Computed values

1. MgBeO₂ (Pna2₁, #33): DFT (r2SCAN) energy of formation -2.87 eV/atom
2. Co₂RhPt₂ (P4/m, #83): DFT (r2SCAN) energy of formation -0.08 eV/atom
3. Lu₂SbSe₂I₅ (Pm, #6): rev-vdW-DF2 energy of formation -1.02 eV/atom
4. RbMnCl₄ (P2₁/c, #14): r2SCAN+U+rVV10 energy of formation -1.61 eV/atom